Simulation summary

m-hafnia, yttrium incorporated on the hafnium sublattice paired with zirconium incorporated on the hafnium sublattice, charge -1, atom: Zr with 7 O at 1.99 to 2.27 Å, part of the defect | DFT-r2SCAN | QTAIM atomic charge of Zr in the ground state 2.65 e
α-aluminum oxide (space group R-3c, no. 167), yttrium incorporated on the aluminum sublattice paired with yttrium incorporated on the aluminum sublattice, charge -1, spin 1/2, about C1 symmetry, nucleus: O with 4 Al at 1.91 to 2.06 Å, 3.05 Å from the atom with the most spin | DFT-HSE06 | l = 1 component of the spin population in the atom's PAW sphere 0.002 electrons
Co(CO)4 on the Si-terminated (111) surface of CoSi2 precovered with 5.4 I/nm², 1.12 nm² surface supercell | RPBE//rev-vdW-DF2 (remark: the same calculation in rev-vdW-DF2 missed its lab check on clean surfaces) | binding energy to the surface (negative if bound) 0.88 eV | ΔΔE_ads vs. clean surface (positive = weaker binding) 1.46 eV
4H-silicon carbide, chlorine incorporated on the carbon sublattice paired with fluorine at an interstitial site, 4H polytype, charge -1, spin 1/2, on the hexagonal site of C, about C1 symmetry, nucleus: Si with 3 C at 1.83 to 1.84 Å, 1 Cl at 2.53 Å and 2 Si at 2.64 Å, with the most spin | r2SCAN on HSE06 geometries (remark: the isotropic part lacks core polarization) | ²⁹Si isotropic hyperfine coupling constant -111 MHz | anisotropic part b of the silicon-29 hyperfine interaction (where A∥ = a + 2b) -45.3 MHz
zinc-blende ZnS, gold incorporated on the zinc sublattice, total magnetization (μB): 2 for q = +1, 1 for q = 0 | HISS + one-dimensional multiphonon theory with HSE06 coupling (remark: from an extrapolated curve; such values missed their lab check badly, and real capture can be far faster) | hole capture cross-section σp at 300 K via direct multiphonon emission, defect charge q = 0 before capture 2.6e-14 cm²
Ta(NMe2)5 adsorbed on bare hexagonal La2O3(0001), not dissociated, surface concentration 0.83E14 cm-2 | ωB97M-V//r2SCAN+rVV10 (remark: not checked against measurements) | ΔE_ads (negative means binding) -1.49 eV
VSi2 (vanadium disilicide) (space group P6222, no. 180), freestanding 2.32-nm-thick (0001)-oriented thin film, number of atomic layers N = 11 | PBEsol on rescaled r2SCAN geometries (remark: this method missed its lab check on elements' work functions) | WF 4.16 eV
clean copper (110) surface, ordered monolayer of the thiol C6H6S (R-SH → RS* + ½ H2, R = phenyl), grafting density 3.72 molecules/nm², 1 per simulation cell | optB88-vdW on rev-vdW-DF2 geometries (remark: this kind of calculation missed its lab check; without the metal adatoms that real thiolates bind; such changes were mostly too negative; noisy by about 0.05 eV; a thicker slab binds a little more weakly) | work function change upon coating -0.58 eV